Computed values

Within r2SCAN, Sr5Ga3 (I4/mcm) is found to have a C11 of 35.4 GPa, a C12 of 26.5 GPa, a C13 of 16.3 GPa, a C33 of 41.2 GPa, a C44 of 17.1 GPa and a C66 of 21.7 GPa.